antipolar orthorhombic HfO2 (Pbca) with La substituting 12.5% of cation sites and 3.12% compensating O-site vacancies, dopants ordered plane by plane into adjacent cation planes perpendicular to the polar phase's b axis, σ = 0, Hf28La4O62 supercell by r²SCAN+rVV10 -> volume per cation 34.29 Å3
amorphous indium zinc oxide with an atomic In:Zn ratio of 1:2, In atom (bonded to 5 O; 3.70 Å from the defect) at interstitial H (charge +1; as a hydroxyl; nearest metals Zn at 2.4 Å, Zn at 2.4 Å, Zn at 2.5 Å, Zn at 2.6 Å and In at 2.8 Å) by HSE06 on r²SCAN geometries (remark: such values missed their lab check, which had only other elements; a learned potential made the glass) -> QCC C_Q for In-115 -210 MHz
AlSb (F-43m) with O on 3.12% of the Sb sites (5.4×10²⁰ cm⁻³), periodic array of neutral dopants, at the undoped r2SCAN+rVV10 lattice, site symmetry 3m, no spin-orbit coupling by LAK on r²SCAN geometries (remark: not checked against measurements) -> theoretical undoped host band gap 1.645 eV
gas-phase conversion of Ga(C2H5)3 to Ga(CH3CH2O)(C2H5)2 via protonolysis by CH3CH2OH with release of C2H6 by ωB97X-D3(BJ) -> activation entropy at 298 K and 1 bar relative to the separated reactants on the singlet surface -181.5 J/(mol K), change in zero-point energy on going from the free reactants to the singlet transition state -2.9 kJ/mol
the reaction CH3CH(CH3)OH* → CH3C(CH3)OH* + H* on Rh(111) precovered with 1.9 (MeCp) per nm², 1.57 nm² cell by optB88-vdW//rev-vdW-DF2 (remark: the same calculation in rev-vdW-DF2 missed its lab check on clean surfaces' barriers; it binds differently on the clean surface; the clean surface's cell may differ in width) -> ΔΔE_TS (covered − clean, each vs. gas phase) 0.07 eV
P6_3mc GaN with a substitutional Hf_Ga concentration of 6.1×10²⁰ cm⁻³ (1.39% of Ga sites), without spin-orbit coupling, periodic arrangement of neutral dopant atoms, undoped bulk r2SCAN cell dimensions by TASK on r²SCAN geometries (remark: not checked against measurements) -> ratio of free-electron concentration to dopant concentration 1
periclase (magnesia), Sc(Mg)–V(O) pair, most favourable atomic arrangement for each defect charge by DD-r²SCAN (remark: not checked against measurements) -> lowest principal elastic dipole moment at charge +1 and EF = Ev (positive sign: defect expands the lattice) 6.9 eV, intermediate principal value of the elastic dipole tensor (positive = expansive) for charge state +1, Fermi level at the VBM 6.9 eV, maximum eigenvalue of the elastic dipole tensor Pij for q = +1 and EF = E_VBM (positive = expansive) 7.4 eV
thermal ALD of Cu on Cu(111) from Cu(P(CH3)3)(acac), then HI, then H2, doses: 10 Pa for 2 s then 100 Pa for 10 s then 100 Pa for 10 s, with 5 s purges, acac: acetylacetonate by a mean-field microkinetic model on r²SCAN+rVV10//rev-vdW-DF2 (worse than guessing on published processes) (remark: this model missed its lab check; the model has no sink for the precursor's carbon, so any that stays limits growth; unlimited, CVD-like growth from an endless supply of gas) -> net per-cycle Cu growth at 100 °C 28000 atoms/nm², net per-cycle Cu growth at 200 °C 60000 atoms/nm²